ordered CdSn0.5Ge0.5O3 in R3, no. 146; SevenNet-l3i5 (machine-learned potential); bulk modulus B: 134 GPa
Al4TeSe2S in P3m1; SevenNet-l3i5+D3(BJ) (machine-learned potential); bulk modulus B: 23 GPa